Calculated properties

We ran r2SCAN on a near-interface Si vacancy with added H at HfSiO4 on Si(001) (top interface HfSiO4/Si(001), no. 1, 3.1 Å on the Si side) (remark: one site in one model; shallow levels aren't counted; includes a wider rearrangement of the stack; its depth differs with its charge) and found that its stable charge state at the Si VBM is 1 e and its q at E_F = E_CBM of Si is -1 e.
When Ru in an interstitial position (Ru_i) in orthorhombic titanium monosilicide [Pnma] is calculated with PBEsol on r2SCAN geometries (remark: not checked against measurements), the solution energy of Ru relative to bulk Ru is 3.49 eV.
When Mg replacing Sn (MgSn) in rutile tin dioxide [P42/mnm] (total magnetic moment 2 μB for q = 0 and 1 μB for q = -1) is calculated with HSE06 (remark: such values missed their lab check), the energy released on relaxing charge state 0 from the equilibrium geometry of charge state -1 to its own is 0.91 eV, the Huang–Rhys factor in charge state 0, starting from the geometry of charge state -1 is 27, the energy of the effective phonon mode at charge 0, 1D configuration coordinate for the 0/-1 transition is 27 meV, the energy released on relaxing charge state -1 from the equilibrium geometry of charge state 0 to its own is 1.27 eV, the Huang–Rhys factor in charge state -1, starting from the geometry of charge state 0 is 34 and the energy of the effective phonon mode at charge -1, 1D configuration coordinate for the 0/-1 transition is 32 meV.
We ran RPBE on La diffusion along the coincidence interface between Rh (111) and the Al-terminated (0001) face of α-Al2O3 (3:1 heterointerface supercell, azimuthal angle 30°, misfit strain of -2.2% and -2.2% accommodated in Al2O3) (remark: the same calculation in r2SCAN missed its lab check; an idealized interface; the cell's two interfaces act on each other across the thin layer) and found that its diffusion activation energy along [-101], including any defect formation is 2.41 eV, its diffusion activation energy along [1-21], including any defect formation is 2.41 eV, its activation energy difference relative to bulk diffusion, along the easiest direction is -0.12 eV and its minimum Q_gb plus segregation energy, relative to lattice diffusion is -3.23 eV.
When gaseous SiOClBr (name: bromochlorooxosilicon) is calculated with binary-encounter-Bethe (BEB) theory on G0W0 levels//ωB97X-D3(BJ) (remark: not checked against measurements), the total electron-impact ionization cross section Q_ion(12 eV) is 0.0776 Å², the total electron-impact ionization cross section Q_ion(15 eV) is 1.25 Å², the total electron-impact ionization cross section Q_ion(20 eV) is 3.98 Å², the total electron-impact ionization cross section Q_ion(30 eV) is 7.65 Å², the total electron-impact ionization cross section Q_ion(50 eV) is 10.7 Å² and the total electron-impact ionization cross section Q_ion(70 eV) is 11.2 Å².
We ran r2SCAN on the complex formed by Ca replacing Al and C replacing N (CaAl–CN) in wurtzite aluminum nitride [P63mc] (net charge 0 e) and found that its ⟨q_Bader⟩ over 2 N atoms at 3.5 Å from the defect centre is -2.39 e, its ⟨q_Bader⟩ over 2 N atoms at 3.6 Å from the defect centre is -2.31 e and its ⟨q_Bader⟩ over 2 Al atoms at 4.3 Å from the defect centre is 2.40 e.
When the complex formed by Hf replacing Al and Ca replacing Al (HfAl–CaAl) in alpha-alumina (lowest-energy structure taken separately for each charge) is calculated with DD-r2SCAN (remark: the supercell may bias an open shell's anisotropy; not checked against measurements), the dΔE_f/dε for (001) in-plane biaxial strain (positive in tension), q = -1, ε_F = 0 at the VBM is -917 meV/% and the strain derivative of the defect formation energy under uniaxial tension along [100], charge state -1, Fermi level at the VBM is -324 meV/%.
We ran one-shot HSE06 on r2SCAN+rVV10 orbitals and geometries on a free-standing (100) film of 6 cation layers cut from polar orthorhombic (Pca21) Hf0.5Zr0.5O2 (polar axis c, Hf and Zr in alternate planes, 1×2 cell, bare, doped with 1 Ce for Hf per 51 Å² cell, dopants in the second cation layer at the face with the lower vacuum level before doping) (remark: not checked against measurements) and found that its solution energy per cerium atom from fluorite CeO2, releasing monoclinic HfO2 is 0.447 eV per Ce.
When an Al atom (in C2H6Al; bonded to 2 C, and to 2 As of the surface) of the adsorbed product of the step AlMe3 → AlMe2* + Me* on pristine GaAs (110) facet (coverage = 0.74/nm2) is calculated with PBEsol ΔSCF on r2SCAN+rVV10 geometries (remark: its lab check passed, but had no case like this; its calibration, in a metal, may not carry over; the product may have lower forms), the Al 2p3/2 binding energy (referenced to the vacuum level of the adsorbate-free surface, calibrated to one measured line) is 77.90 eV.
We ran r2SCAN+rVV10 with HSE06 band edges on As in an interstitial position (As_i) in rhombohedral bismuth selenide (remark: a lower state may be missing; a further charge may be stable; a charge may not be stable; this method missed its lab check) and found that its upper limit of the stable charge-state range is 3 e and its lowest charge state that is stable is -1 e.
When a Cl atom (bonded to Al) of intact adsorbed AlMe2Cl on Si(100)-(2×1), with one F on each dimer atom (coverage 0.85 per nm²) is calculated with r2SCAN on r2SCAN+rVV10 geometries (remark: at best metastable, as a reacted form is lower), the initial-state Bader charge of Cl (no core hole) is -0.79 e, the Cl Bader charge (core-hole state, incl. hole charge) is -0.04 e and the change in adsorbate Bader electron population from the ground state to the core-hole state (overestimates electron transfer) is 0.16.
We ran HSE06 on the complex formed by Cu in an interstitial position and Ba replacing Hf (Cu_i–Ba_Hf) in monoclinic hafnium oxide (charge +1, spin 1, about C1 symmetry, nucleus: O with 1 Cu at 1.93 Å and 3 Hf at 2.12 to 2.19 Å, 1.93 Å from the atom with the most spin) and found that its ¹⁷O Fermi contact term is -17.4 MHz, its A_dip(¹⁷O) (A∥ = A_iso + 2A_dip) is -8.89 MHz, its ¹⁷O nuclear quadrupole coupling e²Qq/h is -3.10 MHz, its η_Q is 0.64, its spin density integrated over the atom's Voronoi cell is 0.097 electrons and its net s-electron spin within the atom's projector augmented-wave sphere is 0.005 electrons.
We ran TASK on an O vacancy near the interface of Al2O3/SiO2 on Si(001) (0.0 Å into the amorphous SiO2 from interface 4, the lower (001) face of Si against SiO2, at a site bonded to 2 Si) (remark: one site in one model; shallow levels aren't counted) and found that its equilibrium charge state for any Fermi level position in the Si gap is 0.00 e.
When interstitial H near the interfaces of the Si(001)/SiO2/Hf0.5Zr0.5O2 stack (0.7 Å into the amorphous SiO2 from interface 2, the first interface of SiO2 with Hf0.5Zr0.5O2, bonded to 1 O at charge +1, bonded to 1 Hf + 1 Zr at charge -1, Fermi level at the VBM of Si, against H2 molecules) is calculated with r2SCAN (remark: one site in one model; the H stays a proton, with its electrons on the stack's own atoms; not checked against measurements), the defect formation energy in charge state 0 is 1.30 eV.
We ran HSE06 on interstitial H near the amorphous SiO2/β-Ga2O3(010) interface (0.0 Å into the β-Ga2O3 from interface 2, bonded to 1 O at charge +1, bonded to 1 Ga at charge -1) (remark: one site in one model) and found that its net spin magnetic moment in charge state -1 is 0.00 Bohr magnetons, its d(H–Ga), shortest bond of the H atom, q = -1 is 1.535 Å and its IAO charge of the H atom, charge state -1 is -0.12 e.
We ran ωB97M-V//ωB97X-D3(BJ) on the gas-phase dissociation NbO(OH)(OiPr)2⁻ → Nb(OH)(OiPr)2⁻ + O (remark: not checked against measurements) and found that its D(0 K) is 7.51 eV.
When a Ni substitutional (NiC) in cubic diamond (carbon) (charge +1, spin 1/2, about C2v symmetry, nucleus: Ni with 4 C at 1.75 to 1.78 Å, part of the defect and with the most spin) is calculated with HSE06 (remark: not checked against measurements), the eQV_zz/h for ⁶¹Ni is -62.1 MHz and the η_Q is 0.40.
We ran r2SCAN on the complex formed by F replacing N and Cd replacing Ga (FN–CdGa) in hexagonal gallium nitride (net charge -1 e) and found that its Bader charge of one N atom 3.1 Å from the defect center is -1.58 e, its Bader charge of one Ga atom 3.1 Å from the defect center is 1.62 e, its Bader charge of one Ga atom 3.2 Å from the defect center is 1.61 e, its Bader charge of one Ga atom 3.4 Å from the defect center is 1.62 e, its Bader charge of one N atom 3.5 Å from the defect center is -1.61 e and its Bader charge of one Ga atom 3.5 Å from the defect center is 1.63 e.
When the band of the Si-O stretch of OH bonded to Si (mixed with the motion of the slab's own bonds; the lower in wavenumber of 2 such; 3 modes per cell) at the reacting site after the step O-SiMe3* + MoO2Cl2 → O-MoO2Cl* + SiMe3Cl (earlier: SiMe3(NMe2) binds at O-H and loses NMe2 as HNMe2) on α-cristobalite SiO2(101) with 4.9 single silanols per nm² (1.6 nm² cell) is calculated with rev-vdW-DF2 (remark: the product may have lower forms), the mean bond distance of the stretching bonds is 1.642 Å.
When the reaction HCOOH* → HCO* + OH* on Ir(111) precovered with 2.5 Me-amd per nm² (1.61 nm² cell, Me-amd: N,N'-dimethylacetamidinate) is calculated with harmonic transition-state theory on r2SCAN+rVV10//rev-vdW-DF2 (remark: the same calculation in rev-vdW-DF2 missed its lab check on clean surfaces' barriers; any barrier to entering the layer is left out), the log10 of the probability of reaction per impinging gas molecule at 300 °C, provided the layer does not block it is 0.0.
We ran HSE06 on O vacancy close to the GaN(0001)/HfO2 interface (1.5 Å into the amorphous HfO2 from interface 2, the N face, (000-1), of GaN against HfO2, total charge +1, reaction: H in the O vacancy → the vacancy + H on a nearby anion) (remark: one path at one site in one model; not checked against measurements) and found that its activation barrier in the forward direction is 1.94 eV, its reverse energy barrier is 0.45 eV and its reaction energy ΔE_r (E_FS − E_IS) is 1.50 eV.
When V_O + N near the Al2O3/Ge(001) interface (0.4 Å deep in a-Al2O3 from interface 1 (top (001) surface of Ge)) is calculated with HSE06 (remark: one site in one model), the net spin magnetic moment in charge state +1 is 0.00 Bohr magnetons, the d(N–Ge), shortest bond of the N atom, q = +1 is 1.809 Å and the IAO charge of the N atom, charge state +1 is -0.95 e.
We ran rev-vdW-DF2 on decomposition of adsorbed Al(CH3)3 to adsorbed Al(CH3)2 and adsorbed CH3 on the Pt(111) surface (remark: this method missed its lab check; a bond is so stretched that an adsorbate may be little more than its pieces; a reactant or product has no intact minimum; further bonds break past the saddle) and found that its E_TS − E_IS, with the adsorbed reactant as initial state is 0.05 eV.
We ran r2SCAN+rVV10 on a free-standing (10-11) film of 6 cation layers cut from hexagonal (P-3m1) La2O3 (indexing cell 3.9 × 3.9 × 6.1 Å, surface cell 2×1, H2O coverage per face: 3 per 55 Å²) (remark: not checked against measurements; sensitive to the arrangement of H; the k-mesh can miss a band edge) and found that its electron affinity E_vac − E_C (bulk E_C, avg. of both faces) is 1.10 eV.
We ran r2SCAN on HSE06 geometries on the complex formed by a native O interstitial and Hf replacing Zr (O_i–Hf_Zr) in monoclinic zirconia [P21/c] (charge -1, spin 1/2, about C1 symmetry, nucleus: O with 3 Zr at 2.05 to 2.16 Å, 2.51 Å from the atom with the most spin) (remark: this charge is never the stable one) and found that its spin density integrated over the atom's Voronoi cell is 0.039 electrons.
When the reaction MoO2Cl2* → MoO2Cl* + Cl* on Mo(321) precovered with 7.2 CH3 per nm² (1.11 nm² cell) is calculated with harmonic transition-state theory on RPBE//rev-vdW-DF2 (remark: the barrier may be too high, as the path starts above the reactants' lowest state; the layer rearranges into a higher form than its reference, and a lower one may exist; the search may have missed a lower arrangement of the layer; no saddle was found on the path; may be too fast, as any rise to the separated fragments isn't counted), the log10 of the probability of reaction per impinging gas molecule at 300 °C, provided the layer does not block it is -3.3.
We ran CCSD(T) with measured sublimation enthalpies on the reaction 2 AlH3(N(CH3)3)(g) + WO2Cl2(g) → W(s) + 2 AlCl(g) + 4/3 N(CH3)3(g) + 2 CO(g) + 6 H2(g) + 1/3 N2(g) and found that its ΔH_rxn(298 K) is 4.44 eV.
When the homogeneous gas reaction in which HfH2Cl2 and BH3 swap ligands to yield HfH3Cl and BH2Cl is calculated with ωB97X-D3(BJ), the r(Hf–H) for the bond formed in the first product is 1.85 Å, the Hf–H Mayer bond order in the first product (new bond) is 0.97 and the Hirshfeld partial charge on the Hf atom of the first product is 0.72 e.
When a P-on-In antisite (PIn) in zinc-blende indium phosphide [F-43m] (charge +1, spin 1/2, about C3v symmetry, nucleus: In with 4 P at 2.54 to 2.61 Å, 6.44 Å from the atom with the most spin, mean of 3 alike) is calculated with DD-PBE0 on HSE06 geometries (remark: its structure isn't quite that of the measured centre), the spin density integrated over the atom's Voronoi cell is 0.015 electrons.
We ran PBEsol on a single Al adatom at an W-substituted A-type step of Al(111), with every second edge atom replaced by W (remark: the adatom is metastable, as it's lower once it enters or rearranges the surface; probably depends on the cell's size; the added element's arrangement is assumed) and found that its energy change on moving from the terrace to the foot of the step is -1.246 eV.
We ran RPBE//r2SCAN+rVV10 on the etch step (*Ge)2(*GeH)Ge(OH) + HCl(g) → (*Ge)(*GeH)GeCl(OH) + *GeH (HCl breaking the Ge-Ge back bond) on Ge(100)-(2×1), with one OH and one H on each dimer, and every OH on the same side of the row (at the Ge that starts bonded to O at 1.80, Ge at 2.44, Ge at 2.45 and Ge at 2.52 Å, whose 2.45 Å bond breaks, 1.28 nm² cell) (remark: not checked against measurements; a proton is already shared or passed in the adsorbed state) and found that its reactant adsorption energy (negative if bound) is -0.11 eV.
We ran PBEsol on r2SCAN geometries on molybdenum interstitial in amorphous Ga2O3 (net charge +5, Fermi energy at midgap, cell average over ground-state sites) (remark: not checked against measurements; a learned potential made the glass; charge or spin leaves the guest in some cells; this method may prefer other sites) and found that its solution energy relative to bulk Mo is -2.99 eV and its solution energy referenced to the isolated Mo atom is -10.10 eV.